DFT results

Q: What does r2SCAN meta-GGA give for Sr2Cu2S3 (C2/m)?
A: The r.m.s. amplitude of vibration of strontium parallel to the a axis at 298 K is 0.107 Å, the rms displacement of Sr along the b axis at 298 K is 0.092 Å, the rms displacement of Sr along c at 298 K is 0.101 Å, the r.m.s. amplitude of vibration of copper parallel to the a axis at 298 K is 0.130 Å, the rms displacement of Cu along the b axis at 298 K is 0.107 Å and the rms displacement of Cu along c at 298 K is 0.132 Å.

Q: What does r2SCAN meta-GGA give for Sn3O4 (Pbam)?
A: The r.m.s. amplitude of vibration of tin parallel to the a axis at 298 K is 0.107 Å, the rms displacement of Sn along the b axis at 298 K is 0.090 Å, the rms displacement of Sn along c at 298 K is 0.083 Å, the r.m.s. amplitude of vibration of oxygen parallel to the a axis at 298 K is 0.110 Å, the rms displacement of O along the b axis at 298 K is 0.105 Å and the rms displacement of O along c at 298 K is 0.086 Å.

Q: What does r2SCAN+rVV10 give for orthorhombic LaSeCl (Pnma, #62)?
A: The r.m.s. amplitude of vibration of lanthanum parallel to the a axis at 298 K is 0.088 Å, the rms displacement of La along the b axis at 298 K is 0.084 Å, the rms displacement of La along c at 298 K is 0.089 Å, the r.m.s. amplitude of vibration of selenium parallel to the a axis at 298 K is 0.088 Å, the rms displacement of Se along the b axis at 298 K is 0.090 Å and the rms displacement of Se along c at 298 K is 0.092 Å.

Task: estimate the r2SCAN meta-GGA result for rhombohedral TlRbO2 (R-3m, #166).
Answer: rms displacement of Rb along c at 298 K 0.106 Å, u_rms of Rb perpendicular to c at 298 K 0.111 Å, rms displacement of Tl along c at 298 K 0.090 Å, u_rms of Tl perpendicular to c at 298 K 0.076 Å, rms displacement of O along c at 298 K 0.094 Å and u_rms of O perpendicular to c at 298 K 0.097 Å

Task: estimate the r2SCAN+U result for trigonal Co2SrF6 (P-31m, #162).
Answer: rms displacement of Sr along c at 298 K 0.085 Å, u_rms of Sr perpendicular to c at 298 K 0.103 Å, rms displacement of Co along c at 298 K 0.112 Å, u_rms of Co perpendicular to c at 298 K 0.089 Å, rms displacement of F along c at 298 K 0.141 Å and u_rms of F perpendicular to c at 298 K 0.125 Å

Task: estimate the r2SCAN+rVV10 result for monoclinic ThPo2Br2 (C2/m, #12).
Answer: r.m.s. amplitude of vibration of bromine parallel to the a axis at 298 K 0.149 Å, rms displacement of Br along the b axis at 298 K 0.157 Å and rms displacement of Br along c at 298 K 0.138 Å

Q: What does r2SCAN meta-GGA give for YNiAl2 (Cmcm)?
A: The r.m.s. amplitude of vibration of aluminum parallel to the a axis at 298 K is 0.076 Å, the rms displacement of Al along the b axis at 298 K is 0.092 Å and the rms displacement of Al along c at 298 K is 0.071 Å.

Q: What does r2SCAN meta-GGA give for 2H delafossite copper indium oxide?
A: The rms displacement of Cu along c at 298 K is 0.074 Å, the u_rms of Cu perpendicular to c at 298 K is 0.129 Å, the rms displacement of In along c at 298 K is 0.099 Å, the u_rms of In perpendicular to c at 298 K is 0.066 Å, the rms displacement of O along c at 298 K is 0.078 Å and the u_rms of O perpendicular to c at 298 K is 0.087 Å.

Q: What does r2SCAN meta-GGA give for tetragonal CuBa2Ge2O7 (P-421m, #113)?
A: The rms displacement of O along c at 298 K is 0.106 Å and the u_rms of O perpendicular to c at 298 K is 0.135 Å.

Task: estimate the r2SCAN meta-GGA result for monoclinic Li3YB2O6 (P21/c, #14).
Answer: r.m.s. amplitude of vibration of boron parallel to the a axis at 298 K 0.074 Å, rms displacement of B along the b axis at 298 K 0.081 Å, rms displacement of B along c at 298 K 0.076 Å, r.m.s. amplitude of vibration of oxygen parallel to the a axis at 298 K 0.083 Å, rms displacement of O along the b axis at 298 K 0.097 Å and rms displacement of O along c at 298 K 0.085 Å

Q: What does r2SCAN meta-GGA give for tetragonal CoSn2 (cobalt distannide) (I4/mcm, #140)?
A: The rms displacement of Co along c at 298 K is 0.078 Å, the u_rms of Co perpendicular to c at 298 K is 0.090 Å, the rms displacement of Sn along c at 298 K is 0.081 Å and the u_rms of Sn perpendicular to c at 298 K is 0.077 Å.

Q: What does r2SCAN+U give for Cs2MnO4 (Pnma)?
A: The r.m.s. amplitude of vibration of cesium parallel to the a axis at 298 K is 0.146 Å, the rms displacement of Cs along the b axis at 298 K is 0.148 Å, the rms displacement of Cs along c at 298 K is 0.147 Å, the r.m.s. amplitude of vibration of manganese parallel to the a axis at 298 K is 0.120 Å, the rms displacement of Mn along the b axis at 298 K is 0.122 Å and the rms displacement of Mn along c at 298 K is 0.120 Å.

Q: What does r2SCAN+rVV10 give for AsPO4 (Pnma)?
A: The r.m.s. amplitude of vibration of oxygen parallel to the a axis at 298 K is 0.109 Å, the rms displacement of O along the b axis at 298 K is 0.105 Å and the rms displacement of O along c at 298 K is 0.111 Å.

Q: What does r2SCAN+rVV10 give for rhombohedral SrBaS2 (R-3m, #166)?
A: The rms displacement of Ba along c at 298 K is 0.096 Å, the u_rms of Ba perpendicular to c at 298 K is 0.095 Å, the rms displacement of Sr along c at 298 K is 0.093 Å, the u_rms of Sr perpendicular to c at 298 K is 0.096 Å, the rms displacement of S along c at 298 K is 0.098 Å and the u_rms of S perpendicular to c at 298 K is 0.098 Å.

Q: What does r2SCAN meta-GGA give for La4N2S3 (Pnnm)?
A: The r.m.s. amplitude of vibration of sulfur parallel to the a axis at 298 K is 0.125 Å, the rms displacement of S along the b axis at 298 K is 0.096 Å and the rms displacement of S along c at 298 K is 0.087 Å.

Q: What does r2SCAN meta-GGA give for monoclinic RuGaCa2O6 (P21/c, #14)?
A: The r.m.s. amplitude of vibration of ruthenium parallel to the a axis at 298 K is 0.052 Å, the rms displacement of Ru along the b axis at 298 K is 0.051 Å, the rms displacement of Ru along c at 298 K is 0.052 Å, the r.m.s. amplitude of vibration of oxygen parallel to the a axis at 298 K is 0.077 Å, the rms displacement of O along the b axis at 298 K is 0.078 Å and the rms displacement of O along c at 298 K is 0.078 Å.